Computed values

Formula  Space group  Method  Theoretical band gap [eV]  observed
Rb2PbTe2O6  No. 166  GW (G₀W₀@HSE06)  4.78  -
TiHf2ScN5  No. 8  hybrid DFT (HSE06)  2.45  -
4H-ZnS  P63mc  hybrid DFT (HSE06)  3.41  band gap 3.85 eV (4H)
KAgTe2  P4/mbm  HSEsol  0.56  -
LiPd2Cu  P4/mmm  DFT (r2SCAN)  0.00  -
1T-niobium(IV) selenide  No. 164  r²SCAN+rVV10  0.00  NbSe2 (trigonal prismatic polymorph): band gap 0 eV (a metal, no gap)
SrBaI4  No. 19  HSEsol  4.79  -
Li5AuBi2  I-42d  hybrid DFT (HSE06)  0.00  -
K2P4S11  No. 5  hybrid DFT (HSE06)  3.37  -
CsBCl4  No. 137  r²SCAN+rVV10  5.69  -
ScTeI  No. 59  r²SCAN+D3  0.97  -
Al2MgSe4  No. 166  HSEsol  2.07  -